crystal; space group; system; functional; remark; result
chlorine-passivated Si0.5Ge0.5(100)-2×1 surface with a single Cl bonded to every dimer atom; -; "etch step (*Ge)SiCl3 + H(g) → *Ge• + SiHCl3(g) (H• breaking the last Si-Ge back bond, from the Si side; once the site has reacted with 2 Cl2), at a site with one Si that starts bonded to Cl at 2.07, Cl at 2.07, Cl at 2.08, Cl at 2.69 and Ge at 2.55 Å, whose 2.55 Å bond breaks, 1.22 nm² cell"; rev-vdW-DF2//r²SCAN+rVV10; "not checked against measurements; includes the strain of a crowded layer; may include the relief of strain in an etched pit; one random arrangement of the alloy; other bonds change too"; reaction energy ΔE_r (free reactants → free products) -3.49 eV
amorphous WO3 network; -; reaction W-O + H2 → W-H + H-O of one molecule with one W-O bond, at one 1.7 Å bond picked for a low product, with the attacked W bonded to 4 O, and the leaving O to 1 W, in the product; r²SCAN+rVV10; "a learned potential made the glass; other bonds change too; its cells are open ones, with large voids; reducing the cations instead may be far more favourable; the attacked bond doesn't fully break"; "attacked-W Bader charge 2.76 e; net atomic charge of the leaving O from Bader analysis -1.11 e; net Bader charge on the reacting molecule's attacking H -0.26 e; partial charge (Bader) on the transferred H 0.70 e"
unsupported (0001) nanosheet of 6 cation layers taken from the wurtzite polymorph of AlN (P6_3mc); -; 2×2 supercell, 1 OH⁻ adsorbed on the positive surface and as many H⁺ on the negative surface per 33 Å² cell; r²SCAN+rVV10; "not checked against measurements; includes the effect of the field from its faces' net charge; it may have no barrier to the lower form; only metastable"; "excess normal force per unit width per face along the 6.20 Å cell edge (positive in tension) -6.64 N/m; excess stress per surface transverse to the 6.20 Å cell edge (positive values tensile) -6.62 N/m; unsigned excess shear stress τ per film face along the cell's 6.20 Å side 0.00 N/m"
Ga7AlAs8; F-43m; Zr on Ga's site, an ordered alloy, on the 24g site with 4 As neighbours at a mean 2.46 Å, with the pure elements as reservoirs; rev-vdW-DF2 with HSE06 band edges; not checked against measurements; "defect formation energy E^f for a mid-gap Fermi level 0.73 eV; favored charge state for the Fermi level at the gap center 1 e"
layered hexagonal (held flat) GaN with Zn on 12.5% of the cation sites and Sn on 12.5% of the cation sites; -; stress-free, one quasi-random Ga36Zn6Sn6N48 cell; r²SCAN; not checked against measurements; "a-axis lattice constant 3.352 angstrom; c 4.819 angstrom"
WOCl4 on Si-terminated tetragonal WSi2(112) in the presence of preadsorbed oxygen (12.1 × 10¹⁴ atoms/cm²); -; surface cell area 1.24 nm²; RPBE//rev-vdW-DF2; "may include a further rebuilding of the surface; a rough estimate, and no saddle"; ΔE_pen of the molecule through the layer, relative to the free gas-phase molecule 2.50 eV
tellurobismuthite (bismuth telluride); -; boron replacing tellurium, Wyckoff 6c, local environment 3 × Bi and 2 × Te, avg. neighbor distance 3.36 Å; HSE06; "a further charge may be stable; this method missed its lab check"; maximum stable charge state, q_max 5 e
HCOOH on (111)-oriented rhodium with a preadsorbed MeCp density of 1.9 × 10¹⁴ cm⁻²; -; surface cell area 1.57 nm²; r²SCAN+rVV10//rev-vdW-DF2; "the same calculation in rev-vdW-DF2 missed its lab check on clean surfaces; an adsorbed state may be short-lived; the slab's lower magnetic state isn't used; the clean surface's cell may differ in width"; adsorption energy relative to that on the clean surface (positive = destabilized) 0.14 eV
Al4Sb3As; P-43m; Sn on Sb's site, an ordered alloy; r²SCAN+rVV10 with HSE06 band edges; "not converged with the cell's size; this method missed its lab check on levels"; "ZPL energy for electron capture by the 0 charge state 0.94 eV; Franck–Condon shift for electron capture at charge 0 0.15 eV; mean energy of the phonons coupled to electron capture by a center of charge 0 32 meV; lower bound on the HR factor for electron capture at charge 0 4.7; classical barrier height E_b for radiationless electron capture at defect charge 0 1.01 eV; 300 K emission peak width (FWHM) for capture of a CBM electron by the 0 charge state 0.22 eV"
Gd-substituted polar orthorhombic HfO2 with Gd on 12.5% of cation sites and 3.12% of the O sites vacant to compensate it; -; (111) film under 0% biaxial strain, one quasirandom Hf28Gd4O62 supercell, lowest of the unconstrained polarization-reversal paths found, 32 f.u. reversed; r²SCAN+rVV10; not checked against measurements; ferroelectric switching barrier 41.0 meV per formula unit
Si(100)-(2×1), with one F on each dimer atom; -; "N atom (bonded to 2 C and Hf; N-C 1.45 Å, N-Hf 2.06 Å) of intact adsorbed HfCp(NMe2)3, coverage 0.85 per nm²"; r²SCAN ΔSCF on r²SCAN+rVV10 geometries; "not checked against measurements; partly dissociated, with a bond stretched by over 18%; at best metastable, as a reacted form is lower"; "N 1s core-level shift (CLS) vs. N bonded to 2 C and Hf in gas-phase CpHf(NMe2)3, averaged over 3 such atoms 0.60 eV; ΔBE_initial(N 1s) vs. N bonded to 2 C and Hf in gas-phase HfCp(NMe2)3, 3-atom mean 1.58 eV; ΔBE_FS(N 1s) vs. N bonded to 2 C and Hf in gas-phase CpHf(NMe2)3, averaged over 3 such atoms -0.98 eV"
transfer of one iodine atom from SiH2I2* to the surface, leaving SiH2I*, on CoSi(100) (Co/Si-terminated, 3.4 preadsorbed CH2CHCH2/nm²); -; surface cell area 1.17 nm²; harmonic transition-state theory on optB88-vdW//rev-vdW-DF2; "the same calculation in rev-vdW-DF2 missed its lab check on clean surfaces' barriers; the layer rearranges into a higher form than its reference, and a lower one may exist; it may split as it lands; the barrier may be too high, as the path starts above the reactants' lowest state"; "log10 k_fwd (s⁻¹) at 200 °C 5.2; log10 k_fwd (s⁻¹) at 300 °C 6.5; log10 k_fwd (s⁻¹) at 400 °C 7.4"
single Pt adatom on a MoTe2 monolayer; -; adsorbed without reacting with the surface; HSE06+D3(BJ)//r²SCAN+rVV10; the same calculation in r2SCAN+rVV10 missed its lab check; single-atom adsorption strength relative to the gas-phase atom (higher = more strongly bound) 3.62 eV
corundum-type gallium(III) oxide; -; interstitial fluorine, charge state -1; r²SCAN; -; "F–Ga distance to the 2 nearest Ga neighbors 1.89 angstrom; F–Ga stretching force constant for the 2 nearest Ga neighbors 8.0 eV/Å²; F–O distance to the 6 nearest O neighbors 2.28 angstrom; F–O stretching force constant for the 6 nearest O neighbors 6.9 eV/Å²"
GaAl7N8; Cm; Au on Al's site, an ordered alloy, on the 2a site with 4 N neighbours at a mean 1.90 Å; HSE06; -; "ZPL energy for hole capture by the -2 charge state 2.72 eV; structural relaxation energy after a defect of charge -2 captures a hole 0.58 eV; mean phonon energy ħω for hole capture at q = -2 72 meV; classical activation energy for non-radiative capture of a hole by the defect with charge -2 1.97 eV; PL band maximum ħω_max for radiative capture of a VBM hole in charge state -2 2.14 eV; emission FWHM at 300 K for hole capture in charge state -2 0.51 eV"
theta-aluminum oxide; -; defect pair of hafnium replacing aluminum and magnesium replacing aluminum, charge +1, spin 1/2, on the Al site with 6 O at a mean 1.93 Å and the Al site with 6 O at a mean 1.93 Å, about C1 symmetry, nucleus: O with 3 Al at 1.77 to 1.87 Å, 2.6 Å from the atom with the most spin; HSE06; HSE06, which gave the structure, may spread the hole too far; PAW-sphere p spin population of the atom 0.062 electrons